DFT results

ordered Sn0.75Ge0.25Te0.25S0.75Se, two-dimensional (2D) nanosheet | DFT-LDA (remark: doubtful: the cell and its end members may not have kept one structure) | energy of mixing from Sn3GeS4Se4 and Sn3GeTe4Se4 as such sheets -3.342 meV/atom